Computed values

crystal	case	method	result
single gas-phase pair of neutral Si and Re atoms	lowest electronic state found, positive if the Re end is positive	scalar-relativistic r2SCAN	dipole moment at a separation of 1.2 Å 1.89 D; dipole moment at a separation of 1.3 Å -1.08 D; dipole moment at a separation of 1.4 Å -0.53 D; dipole moment at a separation of 1.5 Å 0.13 D; dipole moment at a separation of 1.6 Å 0.90 D; dipole moment at a separation of 1.8 Å 1.76 D
gaseous [MgF2]2	name: magnesium difluoride dimer	ωB97M-V without VV10//ωB97X-D3(BJ)	molecular dipole moment 0.01 D
gaseous BMe(NMe2)2	-	PBE0-D3(BJ)	dipole moment μ 0.63 D; E_HOMO -5.77 eV; computed ε_LUMO − ε_HOMO 5.55 eV; vibrational zero-point energy 545.9 kJ/mol; standard absolute molar entropy, 298 K 422 J/(mol K); harmonic wavenumber of the most intense infrared absorption 2989 cm⁻¹
an isolated pair of neutral He and Ge atoms	lowest electronic state found, positive if the Ge end is positive	scalar-relativistic r2SCAN	dipole moment at a separation of 0.07 Å -0.74 D; dipole moment at a separation of 0.1 Å -0.64 D; dipole moment at a separation of 0.125 Å -0.56 D; dipole moment at a separation of 0.15 Å -0.56 D; dipole moment at a separation of 0.2 Å -0.68 D; dipole moment at a separation of 0.25 Å -0.84 D
gaseous Co(vtms)(CO)2(NO)	vtms: vinyltrimethylsilane	PBE0-D3(BJ)	dipole moment μ 2.21 D; E_HOMO -6.53 eV; computed ε_LUMO − ε_HOMO 4.82 eV; vibrational zero-point energy 471.9 kJ/mol; standard absolute molar entropy, 298 K 568 J/(mol K); harmonic wavenumber of the most intense infrared absorption 1884 cm⁻¹
gaseous TaCl5(NH3)	name: amminepentachlorotantalum	ωB97M-V without VV10//ωB97X-D3(BJ)	molecular dipole moment 4.21 D
an isolated pair of neutral In and W atoms	lowest electronic state found, positive if the W end is positive	scalar-relativistic r2SCAN	dipole moment at a separation of 0.4 Å -0.06 D; dipole moment at a separation of 0.45 Å 2.41 D; dipole moment at a separation of 0.5 Å 4.02 D; dipole moment at a separation of 0.6 Å 1.95 D; dipole moment at a separation of 0.7 Å 4.42 D; dipole moment at a separation of 0.8 Å 4.26 D
gaseous Fe(CO)4(NMe3)	-	PBE0-D3(BJ)	dipole moment μ 5.14 D; E_HOMO -6.29 eV; computed ε_LUMO − ε_HOMO 5.00 eV; vibrational zero-point energy 417.6 kJ/mol; standard absolute molar entropy, 298 K 491 J/(mol K); harmonic wavenumber of the most intense infrared absorption 2045 cm⁻¹
single gas-phase pair of neutral Mo and Te atoms	lowest electronic state found, positive if the Te end is positive	scalar-relativistic r2SCAN	dipole moment at a separation of 0.35 Å -1.38 D; dipole moment at a separation of 0.4 Å -2.84 D; dipole moment at a separation of 0.45 Å -3.61 D; dipole moment at a separation of 0.5 Å -3.64 D; dipole moment at a separation of 0.6 Å 0.06 D; dipole moment at a separation of 0.7 Å 2.25 D
single gas-phase pair of neutral B and Pt atoms	lowest electronic state found, positive if the Pt end is positive	scalar-relativistic r2SCAN	dipole moment at a separation of 0.5 Å -1.70 D; dipole moment at a separation of 0.6 Å -1.64 D; dipole moment at a separation of 0.7 Å -2.39 D; dipole moment at a separation of 0.8 Å -0.51 D; dipole moment at a separation of 0.9 Å -0.42 D; dipole moment at a separation of 1 Å 0.00 D
gaseous NbCl	name: niobium monochloride	ωB97M-V without VV10//ωB97X-D3(BJ)	molecular dipole moment 4.00 D
gaseous Sn(C6H10NS2)2(C4H9)2 (C6H10NS2 has SMILES S=C([S-])N1CCCCC1, C4H9 has SMILES [CH2-]CCC)	from the crystal with space group C2/c, 2 formula units per primitive cell	rev-vdW-DF2	molecular dipole moment 2.67 D; mean Sn-S bond length 2.582 Å; mean Sn-C bond length 2.188 Å
an isolated pair of neutral Ge and Lu atoms	lowest electronic state found, positive if the Lu end is positive	scalar-relativistic r2SCAN	dipole moment at a separation of 1.4 Å 2.25 D; dipole moment at a separation of 1.5 Å 2.20 D; dipole moment at a separation of 1.6 Å 2.24 D; dipole moment at a separation of 1.8 Å 2.97 D; dipole moment at a separation of 2 Å 4.15 D; dipole moment at a separation of 2.2 Å 3.32 D
gaseous IrCp(CO)(OH2)	name: aqua(carbonyl)(cyclopentadienyl)iridium	ωB97M-V without VV10//ωB97X-D3(BJ)	molecular dipole moment 3.16 D
single gas-phase pair of neutral Rb and Sn atoms	lowest electronic state found, positive if the Sn end is positive	scalar-relativistic r2SCAN	dipole moment at a separation of 0.3 Å -2.23 D; dipole moment at a separation of 0.35 Å -4.12 D; dipole moment at a separation of 0.4 Å 2.50 D; dipole moment at a separation of 0.45 Å -1.36 D; dipole moment at a separation of 0.5 Å -1.02 D; dipole moment at a separation of 0.6 Å -2.31 D
single gas-phase pair of neutral Sr and Cd atoms	lowest electronic state found, positive if the Cd end is positive	scalar-relativistic r2SCAN	dipole moment at a separation of 2.2 Å -2.32 D; dipole moment at a separation of 2.4 Å -2.46 D; dipole moment at a separation of 2.6 Å -2.73 D; dipole moment at a separation of 2.8 Å 0.92 D; dipole moment at a separation of 3 Å 0.62 D; dipole moment at a separation of 3.25 Å 0.28 D
gaseous RhCp	name: (cyclopentadienyl)rhodium	ωB97M-V without VV10//ωB97X-D3(BJ)	molecular dipole moment 1.66 D
gaseous InH2F	-	PBE0-D3(BJ)	dipole moment μ 3.13 D; E_HOMO -8.77 eV; computed ε_LUMO − ε_HOMO 6.90 eV; vibrational zero-point energy 35.0 kJ/mol; standard absolute molar entropy, 298 K 265 J/(mol K); harmonic wavenumber of the most intense infrared absorption 1885 cm⁻¹
gaseous AlS	name: aluminium monosulfide	ωB97M-V without VV10//ωB97X-D3(BJ)	molecular dipole moment 4.11 D
gaseous V(O)H3	name: trihydridooxovanadium	ωB97M-V without VV10//ωB97X-D3(BJ)	molecular dipole moment 1.88 D
gaseous RuF4	name: ruthenium tetrafluoride	ωB97M-V without VV10//ωB97X-D3(BJ)	molecular dipole moment 0.01 D
gaseous Se(SiMe3)F	name: fluoro(trimethylsilyl)selenium	ωB97M-V without VV10//ωB97X-D3(BJ)	molecular dipole moment 3.14 D
gaseous [B(vinyl)Cl2]2	-	PBE0-D3(BJ)	dipole moment μ 0.18 D; E_HOMO -8.49 eV; computed ε_LUMO − ε_HOMO 6.14 eV; vibrational zero-point energy 261.6 kJ/mol; standard absolute molar entropy, 298 K 492 J/(mol K); harmonic wavenumber of the most intense infrared absorption 926 cm⁻¹
gaseous MgBr(OH)	name: bromo(hydroxo)magnesium	ωB97M-V without VV10//ωB97X-D3(BJ)	molecular dipole moment 1.89 D